Simulation summary

the aqueous cleavage of the Si-O bond of SiF3-OSi(NH2)3 (a cluster model of silicon oxynitride) by OH⁻, 3 further explicit waters, etchant at 1 mol/L, associative path | ωB97M-V/C-PCM//B3LYP-D4 (remark: this method missed its lab check) | ΔG<sub>PC</sub> relative to isolated reactants (T = 25 °C): -60.7 kJ mol⁻¹
aqueous Si–Si hydrolysis of the silicon model cluster Si(OH)<sub>3</sub>–SiH<sub>3</sub>, microsolvated by 3 additional waters, in pure water, associative channel | r2SCAN-D4/SMD//B3LYP-D4 (remark: this method missed its lab check) | ΔG<sub>PC</sub> relative to isolated reactants (T = 25 °C): -98.7 kJ mol⁻¹
the aqueous cleavage of the Si-Si bond of Si(OH)3-SiH3 (a cluster model of silicon) by HO2⁻ (keeping its O-O bond), 3 further explicit waters, etchant at 1 mol/L, associative path | DLPNO-CCSD(T)/CBS//B3LYP-D4 plus ωB97M-V/SMD solvation (remark: this method missed its lab check) | ΔG<sub>PC</sub> relative to isolated reactants (T = 25 °C): -95.6 kJ mol⁻¹
Ge–Si bond cleavage in GeH<sub>2</sub>(OH)-SiH<sub>3</sub> (a cluster model of SiGe) by OH⁻ in aqueous solution, 3 additional explicit H₂O, etchant at 1 mol L⁻¹, associative reaction path | ωB97M-V/SMD//B3LYP-D4 (remark: this method missed its lab check) | ΔG<sub>PC</sub> relative to isolated reactants (T = 25 °C): -5.6 kJ mol⁻¹
aqueous cleavage of the Si-Si bond of Si(OSiH3)(SiH3)(OH)-SiH3 (a cluster model of silicon with oxygen) by OH⁻, 3 additional explicit H₂O, etchant at 1 mol L⁻¹, associative reaction path | ωB97M-V/C-PCM//B3LYP-D4 (remark: this method missed its lab check) | ΔG<sub>PC</sub> relative to isolated reactants (T = 25 °C): -130.1 kJ mol⁻¹
the aqueous cleavage of the Si-O bond of Si(OPO(OH)2)(OSiH3)2-OSiH3 (a cluster model of SiO2) by HF, 3 further explicit waters, etchant at 1 mol/L, associative path | PBE0-D3(BJ)/SMD//B3LYP-D4 (remark: this method missed its lab check) | ΔG<sub>PC</sub> relative to isolated reactants (T = 25 °C): -17.7 kJ mol⁻¹
water-induced Si–C bond rupture in a low-κ organosilicate modeled as a SiF<sub>3</sub>-CH<sub>3</sub> cluster in aqueous solution, microsolvated by 2 additional waters, in pure water, associative channel | r2SCAN-D4/SMD//B3LYP-D4 (remark: this method missed its lab check) | ΔG<sub>PC</sub> relative to isolated reactants (T = 25 °C): -71.4 kJ mol⁻¹
Si–Si bond rupture in aqueous medium with NH<sub>2</sub>O⁻ as the etching species (silicon represented by the cluster Si(SiH<sub>3</sub>)<sub>2</sub>(OH)–SiH<sub>3</sub>), 3 additional explicit H₂O, etchant at 1 mol L⁻¹, associative reaction path | PBE0-D3(BJ)/SMD//B3LYP-D4 (remark: this method missed its lab check) | ΔG<sub>PC</sub> relative to isolated reactants (T = 25 °C): -74.4 kJ mol⁻¹
the aqueous cleavage of the Ge-O bond of Ge(OH)3-OSiH3 (a cluster model of SiGe's oxide) by HCl, 3 further explicit waters, etchant at 1 mol/L, its parts already together, associative path | PBE0-D3(BJ)/SMD//B3LYP-D4 (remark: this method missed its lab check) | ΔG<sub>PC</sub> relative to isolated reactants (T = 25 °C): 12.4 kJ mol⁻¹
Ge–O bond cleavage in GeCl<sub>2</sub>(OH)-OGeH<sub>3</sub> (a cluster model of GeO<sub>2</sub>) by HF<sub>2</sub>⁻ in aqueous solution, 3 additional explicit H₂O, etchant at 1 mol L⁻¹, associative reaction path | ωB97M-V/SMD//B3LYP-D4 (remark: this method missed its lab check) | ΔG<sub>PC</sub> relative to isolated reactants (T = 25 °C): -7.8 kJ mol⁻¹
Si(OH)F-Si bond cleavage on model Si(100) (edge of a Si10 cage, H caps, etchant: OH⁻, solvent: water), 3 additional explicit H₂O, etchant at 1 mol L⁻¹, associative reaction path | LC-ωPBE-D3(BJ)/SMD//B3LYP-D4 (remark: this method missed its lab check) | ΔG<sub>PC</sub> relative to isolated reactants (T = 25 °C): -97.6 kJ mol⁻¹
the aqueous cleavage of the Si-Sn bond of SiH3-SnH3 (a cluster model of SiGeSn) by OH⁻, 3 further explicit waters, etchant at 1 mol/L, associative path | ωB97M-V/C-PCM//B3LYP-D4 (remark: this method missed its lab check; a structure keeps a stray imaginary mode) | ΔG<sub>PC</sub> relative to isolated reactants (T = 25 °C): -56.7 kJ mol⁻¹
the aqueous cleavage of the Ti-O bond of Ti(OH)3-OSi(OH)3 (a cluster model of a silicate of Ti) by F⁻, 3 further explicit waters, etchant at 1 mol/L, a path on which the metal first binds the new group | r2SCAN-D4/SMD//B3LYP-D4 (remark: this method missed its lab check; includes the metal's uptake of water; the metal may hold too few waters; forms with a further bridge, which can be much lower, were left out) | ΔG<sub>PC</sub> relative to isolated reactants (T = 25 °C): -12.4 kJ mol⁻¹
Si–O bond cleavage in Si(OSiH<sub>3</sub>)<sub>2</sub>(OH)-OH (a cluster model of SiO<sub>2</sub>) by HF in aqueous solution, 3 additional explicit H₂O, etchant at 1 mol L⁻¹, associative reaction path | DLPNO-CCSD(T)/CBS//B3LYP-D4 plus ωB97M-V/SMD solvation (remark: this method missed its lab check) | ΔG<sub>PC</sub> relative to isolated reactants (T = 25 °C): 4.9 kJ mol⁻¹
Si–O bond-breaking reaction of water with SiF<sub>3</sub>-OSiH<sub>3</sub> (a cluster mimicking SiO<sub>2</sub>) promoted by H<sub>2</sub>PO<sub>4</sub>⁻(aq), 3 additional explicit H₂O, etchant at 1 mol L⁻¹, associative reaction path | ωB97M-V/SMD//B3LYP-D4 (remark: this method missed its lab check) | ΔG<sub>PC</sub> relative to isolated reactants (T = 25 °C): 6.3 kJ mol⁻¹
oxidation of the In–P bond in InP (modeled as the cluster In(OH)<sub>2</sub>(H<sub>2</sub>O)-PH<sub>2</sub>) by H<sub>2</sub>O<sub>2</sub> together with H<sub>3</sub>O⁺ in water, 3 extra waters included explicitly, relative to the preassociated etchant at 1 M, multistep oxidation path | ωB97M-V/C-PCM//B3LYP-D4 (remark: this method missed its lab check; includes the metal's uptake of water; the metal may hold too few waters) | ΔG<sub>PC</sub> relative to isolated reactants (T = 25 °C): -376.7 kJ mol⁻¹
Si nitride Si-N bond cleavage by OH⁻ (Si(NH<sub>2</sub>)<sub>2</sub>(OH)-NH<sub>2</sub> cluster, aqueous phase), 3 additional explicit H₂O, etchant at 1 mol L⁻¹, associative reaction path | DLPNO-CCSD(T)/CBS//B3LYP-D4 plus ωB97M-V/SMD solvation (remark: this method missed its lab check) | ΔG<sub>PC</sub> relative to isolated reactants (T = 25 °C): -43.9 kJ mol⁻¹
Si-N bond breaking by H2O (H<sub>3</sub>PO<sub>4</sub>-assisted, aqueous, Si3N4 cluster model Si(NH<sub>2</sub>)<sub>2</sub>F-N(SiH<sub>3</sub>)<sub>2</sub>), 3 additional explicit H₂O, etchant at 1 mol L⁻¹, associative reaction path | ωB97M-V/C-PCM//B3LYP-D4 (remark: this method missed its lab check) | ΔG<sub>PC</sub> relative to isolated reactants (T = 25 °C): -63.7 kJ mol⁻¹
Si–O bond-breaking reaction of the SiO<sub>2</sub> model cluster Si(OH)<sub>2</sub>F-OSi(OH)<sub>3</sub> with HF and AcOH in water, 3 additional explicit water molecules, 1 M preassociated etchant, associative pathway | ωB97M-V/SMD//B3LYP-D4 (remark: this method missed its lab check) | ΔG<sub>PC</sub> relative to isolated reactants (T = 25 °C): 2.4 kJ mol⁻¹
Si–O bond cleavage in Si(OH)<sub>2</sub>F-OSi(OH)<sub>3</sub> (a cluster model of SiO<sub>2</sub>) by H<sub>3</sub>PO<sub>4</sub> together with H<sub>3</sub>O⁺ in aqueous solution, 3 additional explicit water molecules, 1 M preassociated etchant, associative pathway | LC-ωPBE-D3(BJ)/SMD//B3LYP-D4 (remark: this method missed its lab check) | ΔG<sub>PC</sub> relative to isolated reactants (T = 25 °C): 26.1 kJ mol⁻¹
Ge-N cleavage by aqueous HF<sub>2</sub>⁻ etchant on surface-oxidized Ge nitride (surface cluster model Ge(OH)<sub>3</sub>-NH<sub>2</sub>), 3 additional explicit H₂O, etchant at 1 mol L⁻¹, associative reaction path | ωB97M-V/SMD//B3LYP-D4 (remark: this method missed its lab check) | ΔG<sub>PC</sub> relative to isolated reactants (T = 25 °C): -19.2 kJ mol⁻¹
H<sub>3</sub>O⁺-promoted hydrolysis of the Si–F bond of Si(OH)<sub>2</sub>F-F in aqueous acid, 3 additional explicit H₂O, etchant at 1 mol L⁻¹, associative reaction path | ωB97M-V/C-PCM//B3LYP-D4 (remark: this method missed its lab check; probably too high, as the hydronium must stay beside the bond) | ΔG<sub>PC</sub> relative to isolated reactants (T = 25 °C): 69.8 kJ mol⁻¹
the aqueous cleavage of the Ti-O bond of Ti(OH)3-OTi(OH)3 (a cluster model of TiO2) by HF with H3O⁺, 3 further explicit waters, etchant at 1 mol/L, its parts already together, a path on which the metal first binds the new group | r2SCAN-D4/SMD//B3LYP-D4 (remark: this method missed its lab check; includes the metal's uptake of water; the metal may hold too few waters; forms with a further bridge, which can be much lower, were left out) | ΔG<sub>PC</sub> relative to isolated reactants (T = 25 °C): -22.8 kJ mol⁻¹
aqueous cleavage of the Si-O bond of Si(OH)3-OB(OH)3⁻ (a cluster model of borosilicate glass) by water (helped by H3PO4), 3 additional explicit H₂O, etchant at 1 mol L⁻¹, associative reaction path | ωB97M-V/C-PCM//B3LYP-D4 (remark: this method missed its lab check) | ΔG<sub>PC</sub> relative to isolated reactants (T = 25 °C): -21.0 kJ mol⁻¹